{"compound": "InAlP2", "space_group": "P-4m2", "system": "Cr on In's site", "method": "DFT-r2SCAN", "on-site magnetic moment of Cr in the -1 charge state, integrated over the PAW sphere [μ_B]": 3.20, "on-site magnetic moment of Cr in the -2 charge state, integrated over the PAW sphere [μ_B]": 3.48}
{"compound": "MgO2Zn", "space_group": "Pmc21", "system": "Cr(Mg) center, ordered alloy", "method": "DFT-r2SCAN", "on-site magnetic moment of Cr in the +1 charge state, integrated over the PAW sphere [μ_B]": 2.56, "on-site magnetic moment of Cr in the 0 charge state, integrated over the PAW sphere [μ_B]": 3.27}